* m-zirconium(IV) oxide, complex of Y substituting for Zr and a missing O atom, charge -1, on the O site with 3 Zr at 2.05 to 2.16 Å, atom: Y with 6 O at 2.16 to 2.38 Å, part of the defect: HSE06 ΔSCF on r2SCAN geometries (remark: such values missed their lab check, which had only other elements) Y 3d core-level binding energy shift relative to substitutional Y on the Zr site in charge state -1 -0.27 eV
* HfSiO4 (hafnium(IV) silicate) (I4_1/amd), complex of B substituting for Si and Y substituting for Hf, charge 0, atom: Y with 8 O at 2.18 to 2.64 Å, part of the defect: HSE06 ΔSCF on r2SCAN geometries (remark: such values missed their lab check, which had only other elements) Y 3d core-level binding energy shift relative to substitutional Y on the Hf site in charge state -1 0.81 eV
* cubic Y2O3 (Ia-3), Ca on Y's site, charge -1, on the Y site with 6 O at 2.28 Å, atom: Y with 6 O at 2.22 to 2.36 Å, 3.5 Å from the defect: PBEsol ΔSCF on r2SCAN geometries (remark: such values missed their lab check, which had only other elements) Y 3d binding energy shift with respect to the corresponding site in the pristine bulk -0.35 eV, Y 3d core-level binding energy shift relative to the average over Y sites in the perfect crystal -0.37 eV